Computed values

Within DFT (r2SCAN), NbVO₅ in P4, No. 75 is found to have an algebraically smallest principal piezoelectric strain constant under a polar-axis field of -3.7 pC/N, a largest shear piezoelectric strain constant of 19.5 pC/N and a largest squared coupling factor of the thickness-shear mode of 8.6 %.
Na₇(HPO₄)₂(PO₄) in Pmn2₁, No. 31 was studied in DFT (r2SCAN), where its algebraically smallest principal piezoelectric strain constant under a polar-axis field equals -11.0 pC/N, its largest squared coupling factor of the thickness-shear mode equals 17.9 %, its highest e31,f of a substrate-clamped film equals 0.63 C/m² and its largest ratio of the squared effective piezoelectric coefficient e31,f to the absolute permittivity equals 6.5 GPa.
Within DFT-PBEsol, NaBaPtH5 in Imm2 is found to have an algebraically smallest principal piezoelectric strain constant under a polar-axis field of -12.3 pC/N, a highest e31,f of a substrate-clamped film of 0.62 C/m² and a largest ratio of the squared effective piezoelectric coefficient e31,f to the absolute permittivity of 3.6 GPa.
Within DFT (r2SCAN), BaGa₁₂O₁₉ in P6₃mc, No. 186 is found to have an algebraically smallest principal piezoelectric strain constant under a polar-axis field of -0.7 pC/N, a largest squared coupling factor of the thickness-shear mode of 1.2 %, a highest e31,f of a substrate-clamped film of 0.35 C/m² and a largest ratio of the squared effective piezoelectric coefficient e31,f to the absolute permittivity of 1.0 GPa.
NaSrBrCl₂ in P6₃mc, No. 186 was studied in DFT-PBEsol, where its algebraically smallest principal piezoelectric strain constant under a polar-axis field equals -12.6 pC/N, its largest squared coupling factor of the thickness-shear mode equals 15.2 %, its highest e31,f of a substrate-clamped film equals 0.39 C/m² and its largest ratio of the squared effective piezoelectric coefficient e31,f to the absolute permittivity equals 1.7 GPa.
Within DFT (r2SCAN), KBaTiTaO₆ in R3m, No. 160 is found to have an algebraically smallest principal piezoelectric strain constant under a polar-axis field of 8.0 pC/N and a largest squared coupling factor of the thickness-shear mode of 87.4 %.
Within DFT (r2SCAN), Na₃Li₄Mg₃Cl₁₃ in P6₃, No. 173 is found to have an algebraically smallest principal piezoelectric strain constant under a polar-axis field of -6.5 pC/N, a largest squared coupling factor of the thickness-shear mode of 6.0 %, a highest e31,f of a substrate-clamped film of 0.22 C/m² and a largest ratio of the squared effective piezoelectric coefficient e31,f to the absolute permittivity of 1.1 GPa.
NaOH in Cmc2₁, No. 36 was studied in DFT-PBEsol, where its algebraically smallest principal piezoelectric strain constant under a polar-axis field equals -13.7 pC/N, its largest squared coupling factor of the thickness-shear mode equals 6.9 %, its highest e31,f of a substrate-clamped film equals 0.75 C/m² and its largest ratio of the squared effective piezoelectric coefficient e31,f to the absolute permittivity equals 4.9 GPa.
Within DFT-PBEsol, TbScNb₂O₈ in C2, No. 5 is found to have an algebraically smallest principal piezoelectric strain constant under a polar-axis field of -2.3 pC/N, a largest squared coupling factor of the thickness-shear mode of 4.7 %, a highest e31,f of a substrate-clamped film of 1.15 C/m² and a largest ratio of the squared effective piezoelectric coefficient e31,f to the absolute permittivity of 6.1 GPa.
Within DFT (r2SCAN), LiY₃SiSe₆S in P6₃, No. 173 is found to have an algebraically smallest principal piezoelectric strain constant under a polar-axis field of -49.1 pC/N, a largest squared coupling factor of the thickness-shear mode of 35.4 %, a highest e31,f of a substrate-clamped film of 2.34 C/m² and a largest ratio of the squared effective piezoelectric coefficient e31,f to the absolute permittivity of 21.9 GPa.
Sm₃TaO₇ in Amm2, No. 38 was studied in DFT-PBEsol, where its algebraically smallest principal piezoelectric strain constant under a polar-axis field equals -7.1 pC/N, its largest squared coupling factor of the thickness-shear mode equals 11.0 %, its highest e31,f of a substrate-clamped film equals 1.84 C/m² and its largest ratio of the squared effective piezoelectric coefficient e31,f to the absolute permittivity equals 13.9 GPa.